Simulation summary

With r2SCAN, we obtain for LuAlO3 perovskite a density of 8.37 g/cm³, a decomposition energy (negative if stable) of 8 meV atom⁻¹ and an E_coh of 6.90 eV atom⁻¹. Experiment gives LuAlO3 (Pnma) a density of 8.34 g/cm³ (perovskite, single crystal).

With r2SCAN, we obtain for NiCu2ZnSb2 (Pmm2) a bulk modulus K of 101 GPa.